Simulation summary

Task: estimate the r2SCAN+rVV10//rev-vdW-DF2 result for CHCCHCCH on the (0001) surface of ruthenium (remark: the same calculation in rev-vdW-DF2 missed its lab check).
Answer: formation energy (against CH4(g) and H2(g)) 4.96 eV

Q: What does HISS give for an O vacancy holding one H in amorphous InGaZnO4 (cooled at 3 K/ps) (mean over sites, Fermi level at the conduction band minimum, against ½O2 and ½H2) (remark: a learned potential made the glass; not checked against measurements)?
A: The formation energy (charge +1) is 3.75 eV.